At the CAM-B3LYP level, C$_{10}$H$_{14}$MgN$_{4}$O$_{8}$ (P$\bar{1}$) (+0.75% biaxial strain in the (001) plane) shows a theoretical band gap of 8.1 eV. At the DD-r2SCANH level, CsCl-type CsBr (Pm-3m) shows a theoretical band gap of 7.1 eV. In the lab, it shows a band gap of 7.3 eV (CsCl type, mostly low-temperature values). According to r2SCAN+D3(BJ), C$_{9}$H$_{7}$As$_{3}$ (P$\bar{1}$) (at 1 GPa) has a theoretical band gap of 0.8 eV. According to HSE06+D3, bcc Ar (Im-3m) (at 6 GPa) has a theoretical band gap of 11.0 eV. When Ar (solid, Fm-3m) at ambient pressure is measured, the band gap is 14.17 eV (exciton absorption spectrum).